Simulation summary

TaN(001)/a-Al2O3/TaN(001) stack, O atom (bonded to 1 Al at 1.71 Å and 1 Ta at 1.90 Å with an angle of 139°; 2.0 Å into the amorphous Al2O3 from the electrode's outer plane) in a stack; r²SCAN ΔSCF (remark: atoms' shifts narrowly missed their lab check; one small model of the interface; the stack has a lower, rebuilt form; the shift's zero is unsure by a few tenths of an eV); O 1s XPS chemical shift referenced to the average binding energy of amorphous Al2O3 sites 3 to 5.5 Å from the metal: -1.84 eV
a-HfO2 on monolayer WS2, O atom (bonded to 4 Hf at 2.06 to 2.44 Å; 4.2 Å from the defect's centre; 4.1 Å into the amorphous HfO2 from the other interface) at an O vacancy (charge +2; 6.2 Å into the amorphous HfO2 from the interface) in a stack; r²SCAN ΔSCF on HSE06+D3(BJ) geometries (remark: atoms' shifts narrowly missed their lab check; one small model of the interface; includes a wider rearrangement of the stack); O 1s XPS peak shift toward higher binding energy from the average position inside the amorphous HfO2 before the defect is introduced: 0.63 eV
amorphous Ga-Zn oxide (Ga:Zn = 1:1), O atom (of a hydroxyl; neighbours Ga at 1.86 Å (which has 4 O), Zn at 1.95 Å (4 O); H at 0.973 Å; 0.97 Å from the defect) at interstitial H (charge +1; as a hydroxyl; nearest metals Ga at 2.4 Å, Zn at 2.6 Å, Zn at 2.9 Å, Ga at 3.2 Å and Zn at 3.2 Å); LAK ΔSCF on r²SCAN geometries (remark: a learned potential made the glass; includes a lasting rearrangement of the glass; without the cell's charged background, about 0.2 eV higher per unit of positive charge); oxygen 1s core-level binding energy minus its mean value in the film without defects: 1.92 eV
a-InGaZnO (In:Ga:Zn = 10:1:1), O atom (neighbours In at 2.02 Å (which has 5 O), In at 2.08 Å (5 O), In at 2.12 Å (6 O)), pristine, quenched model 7; HSE06 ΔSCF on r²SCAN geometries (remark: not checked against measurements; a learned potential made the glass); oxygen 1s core-level binding energy minus its mean value in the film without defects: -0.63 eV